Calculated properties

BEEF-vdW on rescaled rev-vdW-DF2 geometries run on migration of the F atom deeper into ScSi at its Sc-terminated (010) surface, axes c < a < b, the most weakly bound atom of an adsorbed layer of 10.3 F atoms/nm² (6 per cell), with the others left on the surface, from its most stable site up to 2.15 Å deep to that 2.15 to 4.3 Å deep (remark: not checked against measurements; metastable, as a structure with another adatom moved lies lower; a whole plane shifted sideways, so it may depend on the slab's size; a lower minimum on the outer side makes the barrier from there higher; the saddle leads to a state with a displaced host atom; the saddle leads to a state with another adatom moved) finished: energy barrier for the entire pathway, neglecting zero-point vibrational energy = 1.30 eV
r²SCAN+rVV10 run on aniline adsorbed on bare TaC(100), coverage 0.78 per nm², intact (remark: this method missed its lab check) finished: adsorption energy (negative if bound) = -1.56 eV
PW6B95-D3(BJ)//ωB97X-D3(BJ) run on intermediate of the gas-phase process WF6 + Si(NH2)(OSiH3)3 → W(NH2)F5 + SiF(OSiH3)3, singlet, with both the old and the new bonds; second reactant: a molecular model of an amino group on oxide; surface modeled: silicon oxynitride (remark: not checked against measurements) finished: enthalpy relative to the separated reactants at 298 K = 22.0 kJ mol⁻¹
r2SCAN run on 4H-SiC, (N_{i}–P_{Si}) defect complex, energetically preferred configuration in each charge state (remark: its two charges lie on unlike sites or axes; not checked against measurements) finished: transition level ε(+1/0) measured from the VBM = 1.18 eV, shift per unit pressure of the (+1/0) defect level measured from the valence band edge, ET − EV = -4 meV/GPa, pressure dependence of the (+1/0) level depth below EC, d(EC − ET)/dP = 6 meV/GPa
rev-vdW-DF2 run on (0001) surface of β-Si3N4 bearing 6.0 NH2 and 6.0 NH per square nanometer, band of the N-H stretch of hydrogen-bonded NH bonded to two Si (one mode per cell) at the reacting site after the step Ru(chd)(CO)3 → Ru(chd)(CO)2* + CO (chd = 1,3-cyclohexadiene), in-plane cell area of 1.5 nm² (remark: not checked against measurements; the product may have lower forms) finished: integrated IR absorption intensity per cell, polarised along the surface normal = 8.4 km/mol
rev-vdW-DF2 run on HCHO adsorbed on PF3-precovered Rh(111) with 3.0 PF3 per nm², in-plane cell area 1.01 nm² finished: smallest bond length between C of the adsorbate and Rh of the surface = 2.08 Å, smallest bond length between O of the adsorbate and Rh of the surface = 2.14 Å, intra-adsorbate C–H bond length = 1.10 Å, intra-adsorbate C–O bond length = 1.39 Å
PBEsol ΔSCF on r²SCAN+rVV10 geometries run on bare Si(111), with adatoms and rest atoms (2×2), C atom (bonded to 3 H and N; one of 2 alike) of intact adsorbed SiMe3(NMe2), coverage 0.65 per nm² (remark: not checked against measurements; the real surface's full reconstruction is left out) finished: EB(C 1s) − EB(C 1s of C bonded to 3 H and one N in SiMe3(NMe2) gas) = 0.34 eV
LAK on r²SCAN geometries run on amorphous In-Ga-Zn oxide (In:Ga:Zn = 3:2:1), O atom (bonded to 2 In and 2 Ga; 3.25 Å from the defect) at interstitial H (charge +1; as a hydroxyl; nearest metals Ga at 2.3 Å, Zn at 2.5 Å, Ga at 2.7 Å, In at 2.7 Å and Ga at 3.0 Å) (remark: such values missed their lab check; a learned potential made the glass) finished: ¹⁷O C_Q = 2.61 MHz